* rhombohedral HgZnSeTe (space group R3m), (11-20) face, 8.8 Å film: PBE+D3(BJ) (remark: doubtful: it includes the strain energy of another functional's geometry) surface energy 0.25 J/m²
* orthorhombic Sc4InN5 (space group Immm), (010) face, 4.6 Å film: SevenNet-0+D3(BJ) (machine-learned potential) surface energy 1.44 J/m²
* Hg2MgSeTe2 (space group I-4m2), (100) surface, 6.9 Å film: PBE surface energy 0.20 J/m²
* orthorhombic TiPdSi2 (space group Pmc21), (010) face, 4.8 Å film: MACE-MPA-0 (machine-learned potential) surface energy 1.36 J/m²
* monoclinic NiAl3 (nickel trialuminide) (space group P21/m), (010) face, 7.2 Å film: r2SCAN (remark: doubtful: it includes the strain energy of another functional's geometry) surface energy 1.30 J/m²
* orthorhombic FeCo2Pt (space group Pmmm), (110) face, 8.4 Å film: PBEsol surface energy 2.17 J/m²
* monoclinic Na3HF2 (space group C2/m), (001) face, 6.3 Å film: PBEsol (remark: doubtful: it includes the strain energy of another functional's geometry) surface energy 0.39 J/m²
* Ti2MoAl (space group Fm-3m), (110) surface, 4.4 Å film: PET-OMat-S (machine-learned potential) surface energy 1.95 J/m²
* trigonal B3BiAsSb (space group P3m1), (11-20) face, 7.3 Å film: PET-OMat-S (machine-learned potential) surface energy 0.93 J/m²
* cubic TaC (tantalum carbide) (space group F-43m), (110) face, 15.3 Å film: PBE (remark: doubtful: it includes the strain energy of another functional's geometry) surface energy 2.31 J/m²; vs expt.: TaC (phase not stated): mean surface energy = 1.29 J/m² (1373 K)
* rhombohedral HfZrCN (space group R3m), (11-20) face, 8.1 Å film: PBEsol surface energy 3.32 J/m²
* quartz-type germanium dioxide, (0001) face, 5.8 Å film: MACE-MPA-0 (machine-learned potential) surface energy 1.52 J/m²
* monoclinic CoSb2 (space group P21/c), (001) surface, 5.8 Å film: PBE surface energy 0.71 J/m²
* orthorhombic SnSiO4 (space group Cmmm), (010) face, 6.5 Å film: PBE surface energy 0.86 J/m²
* cassiterite (tin dioxide), (110) face, 13.5 Å film: PBEsol surface energy 1.16 J/m²
* NiAs-type vanadium phosphide, (10-10) face, 5.3 Å film: PBEsol surface energy 1.87 J/m²